DFT results

compound  case  method  remark  work of cleaving inside the Mo, leaving its interfacial layer attached [J/m^2]
coincidence interface of Mo(110) with Ti(0001)  near-coincidence match 15:14, rotated through 0.4°, Ti layer strained in plane by 1.4% and -0.6%  DFT-PBEsol  not checked against measurements; an idealized interface; the partner has distorted  5.96
coincidence interface of Mo(110) with N-terminated wurtzite AlN(000-1)  domain-matched at 6:5 surface unit cells, 19.5° twist, AlN carrying strains of 1.4% and -0.6%  DFT-PBEsol  not checked against measurements; an idealized interface  5.84
coincidence interface of Mo(110) with Ta-terminated WC-type TaN(0001)  domain-matched at 15:14 surface unit cells, 0.4° twist, TaN carrying strains of 1.4% and -0.7%  DFT-r2SCAN  not checked against measurements; an idealized interface  6.04